Computed values

According to DD-r2SCAN, the V_N-Si_N associate in beta-silicon nitride (first N site 3-coordinate by Si, mean 1.73 Å, second N site 3-coordinate by Si, mean 1.74 Å, spin-only moments 0 μB (charge +2) and 1 μB (charge +1), charge +2 in a higher-lying local minimum) has a generalised configuration coordinate offset ΔQ between the +2 and +1 charge states of 2.15 amu^½ Å and a ΔR_max between charge states +2 and +1 of 0.28 Å. At the DD-r2SCAN level, a Sc_Si center in alpha-quartz silica [P3_221] (spin state with total moment 1 μB for defect charge 0 and 0 μB for defect charge -1) shows a generalised configuration coordinate offset ΔQ between the 0 and -1 charge states of 2.71 amu^½ Å and a ΔR_max between charge states 0 and -1 of 0.24 Å. At the HISS level, a Ta_i center in m-hafnia (spin state with total moment 1 μB for defect charge 0 and 0 μB for defect charge -1) shows a generalised configuration coordinate offset ΔQ between the 0 and -1 charge states of 2.05 amu^½ Å and a ΔR_max between charge states 0 and -1 of 0.10 Å. At the r2SCAN meta-GGA level, interstitial Fe in 4H-SiC [P63mc] (net spin 3 μB at charge +1 and 2 μB at charge 0, in a metastable form at charge 0) shows a generalised configuration coordinate offset ΔQ between the +1 and 0 charge states of 1.69 amu^½ Å and a ΔR_max between charge states +1 and 0 of 0.20 Å. According to r2SCAN meta-GGA, the O_i-H_i associate in IGZO [P2/m] (ordered cation arrangement, net magnetization 0 μB (q = +1), 1 μB (q = 0), local-minimum rather than ground-state structure for q = +1) (remark: one charge is never the lowest (negative U)) has a generalised configuration coordinate offset ΔQ between the +1 and 0 charge states of 10.28 amu^½ Å and a ΔR_max between charge states +1 and 0 of 1.44 Å. According to r2SCAN meta-GGA, the V_N-Sc_Ga associate in hexagonal gallium nitride (total magnetic moment 0 μB for q = +3 and 1 μB for q = +2, metastable configuration at q = +2) (remark: the pair isn't bound at some charges; one charge would lose its carrier to a band) has a generalised configuration coordinate offset ΔQ between the +3 and +2 charge states of 6.50 amu^½ Å and a ΔR_max between charge states +3 and +2 of 0.80 Å. According to r2SCAN meta-GGA, a N_Si center in diamond cubic silicon [Fd-3m] (spin state with total moment 0 μB for defect charge +1 and 1 μB for defect charge 0) has a generalised configuration coordinate offset ΔQ between the +1 and 0 charge states of 4.64 amu^½ Å and a ΔR_max between charge states +1 and 0 of 0.58 Å. At the HSE06 hybrid DFT level, a C_O center in beta-gallium(III) oxide (3-fold Ga-coordinated O site, mean distance 1.91 Å, total magnetic moment 0 μB for q = +4 and 1 μB for q = +3, metastable configuration for q = +4) (remark: it has rearranged away from the named sites; one charge is never the lowest (negative U); an unsure charge correction) shows a generalised configuration coordinate offset ΔQ between the +4 and +3 charge states of 3.00 amu^½ Å and a ΔR_max between charge states +4 and +3 of 0.20 Å.